DFT results

| Crystal | System | Theory | Remark | Oxygen-17 quadrupolar coupling C_Q [MHz] | EFG tensor asymmetry |
|---|---|---|---|---|---|
| amorphous InGaZnO4 with a low mass density of 4.75 g cm⁻³ | O atom (bonded to 2 Ga and 1 Zn at 1.81 to 1.93 Å), quenched structure 4, no defects | DFT-r2SCAN | such values missed their lab check; a learned potential made the glass | 4.33 | 0.78 |